O1 Sn2 Zr2 in P4/mmm, No. 123
functional: PBEsol
ΔHf: -0.9 eV/atom

cesium tetrafluoroargentate(III) in P4/mmm, No. 123
functional: MS-PBEl
remark: doubtful: it includes the strain energy of another functional's geometry
ΔHf: -1.6 eV/atom

Ga7AlTeSe7 in P3m1
functional: rev-vdW-DF2
ΔHf: -0.5 eV/atom

Os1 Si2 V5 in P-4m2, No. 115
functional: LDA
remark: doubtful: it includes the strain energy of another functional's geometry
ΔHf: -0.6 eV/atom

Ge1 La1 O6 Te1 in P312, No. 149
functional: RPA@r²SCAN
ΔHf: -2.0 eV/atom

Ag2SbInSe4 in Ama2
functional: WC
remark: doubtful: it includes the strain energy of another functional's geometry
ΔHf: -0.1 eV/atom

Nb1 O7 Sb3 in C222_1, No. 20
functional: LDA
remark: doubtful: it includes the strain energy of another functional's geometry
ΔHf: -2.0 eV/atom

Ga2 In1 Pt2 Sc1 in P-3m1, No. 164
functional: r2SCAN
ΔHf: -0.8 eV/atom

B1 zinc polonide
functional: HSE06
ΔHf: -0.1 eV/atom

Ti4Si3Ge in P2/m
functional: PET-OMAD-S (machine-learned potential)
ΔHf: -0.6 eV/atom

Ba1 Mg1 O1 P2 Sr2 in I4mm, No. 107
functional: HSE06
ΔHf: -1.4 eV/atom

Be3 Hg1 Se4 in P-43m, No. 215
functional: SCAN
ΔHf: -0.7 eV/atom

NaIn2I3 in Immm
functional: PBEsol
ΔHf: -0.8 eV/atom

Ca4 Ni1 Se6 in R-3c, No. 167
functional: LDA
remark: doubtful: it includes the strain energy of another functional's geometry
ΔHf: -1.4 eV/atom

Ba1 La2 Mg1 S5 in I4/mcm, No. 140
functional: r2SCAN
ΔHf: -2.3 eV/atom

In2 Ni3 Pt1 Zr2 in P-4m2, No. 115
functional: HSE06
ΔHf: -0.6 eV/atom